{"formula": "PtNiCuAl2", "sg": "P3m1", "case": "(11-20) surface, 4.1 Å film", "xc": "DFT (PBEsol)", "mean distance to the closest neighbouring atom [Å]": 2.406, "vertical distance between the film's topmost and bottommost nuclei [Å]": 2.353, "minimum nearest-neighbour distance [Å]": 2.366}